Simulation summary

Within r²SCAN, rhombohedral Y2IrCu3 intermetallic [R-3m, no. 166] (on the lattice of Y2IrNi3) is found to have a N(E) within ~0.2 eV of E_F of 0.575 states/eV per atom.
monoclinic Zn2Ca3BaN2As2 [Pm, no. 6] was studied in HSEsol, where its absorption edge at α = 10 μm⁻¹ equals 2.361 eV, its 589 nm reflectivity equals 30.17 %, its refractive index n (λ = 589 nm) equals 3.428, its Im(ñ) at 589 nm equals 0.169, its refractive index n (λ = 193 nm) equals 1.758 and its Im(ñ) at 193 nm equals 1.811.
orthorhombic Cd3MgS3Se [Pmmm, no. 47] was studied in HSE06, where its unit-cell parameter a equals 3.862 Å, its unit cell dimension b equals 5.461 Å, its lattice constant c equals 7.727 Å, its ρ_calc equals 5.468 g/cm3, its nearest-neighbor distance averaged over all atoms equals 2.703 Å and its shortest bond length from S to its first coordination sphere equals 2.693 Å.
hexagonal Co3Si (cobalt silicide) [P63/mmc, no. 194] (+3% uniaxial strain along [0001], other dimensions held) was studied in HSE06, where its N(E) within ~0.2 eV of E_F equals 0.499 states/eV per atom, its strain energy per atom equals 14.03 meV/atom and its uniaxial stress (tension positive) equals 14.64 GPa.
trigonal RaAs2O6 [P-31m, no. 162] (+2.4% uniaxial strain along [1-100], other dimensions held) was studied in HSE06, where its computed lowest direct bandgap equals 5.160 eV, its strain energy per atom equals 6.050 meV/atom and its uniaxial stress (tension positive) equals 6.099 GPa.
rhombohedral ScHI2 [R3m, no. 160] was studied in rVV10+SOC, where its harmonic average of the effective mass of holes over crystal directions equals 1.110 mₑ.
Ti3As [Pm-3n] was studied in rSCAN (remark: doubtful: it includes the strain energy of another functional's geometry), where its enthalpy of formation equals -0.6 eV/atom.
Within BEEF-vdW, orthorhombic Mn4Sr2Si3Ge [Amm2, no. 38] (at 6 GPa) is found to have a magnetic moment per atom of 0.8 Bohr magnetons per atom.
Within PBEsol, orthorhombic Sc4PSeS2 [Imma, no. 74] (Imma order with 46% unlike pairs) is found to have a N(E) within ~0.4 eV of E_F of 0.430 states/eV per atom and a configurational energy (P2/m ordering taken as zero) of -0.722 meV/atom.
Co2CuIn4 [C2/m] was studied in PBEsol+DMFT, where its largest local d moment surviving at long times in the paramagnet equals 0.829 μ_B, its maximum short-time (τ = 0) d-shell moment equals 1.565 μ_B and its quasi-particle mass in units of the bare band mass equals 2.426.
Within PBEsol+SOC, tetragonal BeMnS2 (beryllium manganese sulfide) [I-42d, no. 122] is found to have a maximum local spin moment of 4.061 μ_B and a maximum absolute local orbital moment of 0.005 μ_B.
Within EAM (force field), tetragonal Fe7Co5PtNi intermetallic [P4mm, no. 99] (at 20 GPa) is found to have an atomic volume of 11 Å³ per atom.
YAuO2 [P63/mmc] (+0.5% biaxial strain in the (0001) plane) was studied in PBEsol, where its unit-cell parameter a equals 3.551 Å, its lattice constant c equals 11.92 Å, its ρ_calc equals 8.110 g/cm3, its nearest-neighbor distance averaged over all atoms equals 2.071 Å, its shortest bond length from Au to its first coordination sphere equals 2.005 Å and its first-shell Au bond distance (max.) equals 2.005 Å.
Within LDA (VWN), tetragonal CrRh2Pb intermetallic [I4/mmm, no. 139] (+2% biaxial strain in the (001) plane) is found to have a N(E) within ~0.4 eV of E_F of 0.782 states/eV per atom and a maximum local spin moment of 2.931 μ_B.
Within LDA, tetragonal FeTa2Ga2 intermetallic [P4/mbm, no. 127] is found to have a N(E) within ~0.2 eV of E_F of 0.602 states/eV per atom, a degree of spin polarisation around E_F of 21.40 % and a maximum local spin moment of 1.878 μ_B.
Within PBEsol, monoclinic MgHg2S3 (magnesium mercury sulfide) [Cc, no. 9] (remark: doubtful) is found to have a one-third of the trace of the high-frequency dielectric tensor of 8.268 and a directionally averaged long-wavelength refractive index of 2.876.